First-principles data

Q: What does r2SCAN+D3(BJ)-ATM give for the (010) surface of Cd2HgZn2S5 (Cm) (7.9 Å film)?
A: The surface energy σ is 0.5 J m-2.

Q: What does PBEsol+DMFT give for CuRu2Ti3 (P4/mmm)?
A: The maximum long-time d-shell magnetic moment in the paramagnetic phase is 0.128 Bohr magnetons, the maximum instantaneous local moment of a d shell is 1.612 Bohr magnetons and the m*/m_band is 1.145.

Q: What does rVV10 give for the (001) surface of TiNbSi4 (C2/m) (14.3 Å film)?
A: The electronic density of states near the Fermi level (within about 0.2 eV) is 0.466 states/eV per atom.

Q: What does GFN1-xTB (tight binding) give for Al2Ga3InP6 (Pmm2)?
A: The Voigt–Reuss–Hill shear modulus is 36.09 GPa, the VRH-averaged elastic modulus E is 92.70 GPa, the Voigt-Reuss-Hill Poisson ratio ν_VRH is 0.284 and the Vickers hardness (empirical model) is 5.450 GPa.

Task: estimate the r2SCAN meta-GGA result for Ge substituting for S in chalcopyrite CuAlS2 (I-42d) (1 in 16) (remark: doubtful).
Answer: net spin magnetisation per cell 0.222 Bohr magnetons and max. atomic spin moment ms 0.052 Bohr magnetons

Task: estimate the r2SCAN meta-GGA result for a neutral Ge-site vacancy in InPd5Ge (P4/mmm) (28-atom cell).
Answer: electronic density of states near the Fermi level (within about 0.4 eV) 0.478 states/eV per atom

Task: estimate the DFT (PBEsol) result for the (010) surface plane of Ga2IrLa5 (Pbam) (18.1 Å film).
Answer: surface energy σ 0.9 J m-2

Q: What does r2SCAN meta-GGA give for the (001) surface of BaCuSe2 (P4/nmm) (9.4 Å film)?
A: The work function Φ is 4.9 eV.